Calculations on Sb4SiSe7S in R3m with DFT-PBEsol yield a formation energy of -0.28 eV atom⁻¹. Calculations on neutral Ta on the vanadium site (Ta_{V}) (site 1 of 2) in O6TaTiV2 in #146 (pure-element reservoirs, 40-atom supercell) with DFT (r2SCAN) (remark: doubtful) yield an energy of formation of 1.52 eV. Calculations on Al6CrHf in #123 with DFT (r2SCAN) yield a unit-cell edge length a of 3.882 Å and a c lattice constant of 8.417 Å. With hybrid DFT (HSE06), we obtain for a neutral vacant N site (Va_{N}) (4-fold site) in Hf4N5 in #87 (calculated in a cell of 36 atoms) an average DOS within approximately ±0.4 eV of the Fermi level of 0.198 states/eV per atom.